Q: What does LDA give for NiZr2 in I4/mcm (-1.2% biaxial strain in the (001) plane)?
A: The strain normal to the (001) plane is 1.315 %.

Task: estimate the vdW-DF2 result for In2YAlN4 in Cm (remark: doubtful: it includes the strain energy of another functional's geometry).
Answer: energy of formation -0.82 eV/atom